- amorphous InGaZnO4, O atom (bonded to 1 In and 3 Zn at 1.93 to 2.33 Å), defect-free, quenched sample 5: HSE06 on r²SCAN geometries (remark: such values missed their lab check; a learned potential made the glass) C_Q(¹⁷O) 3.08 MHz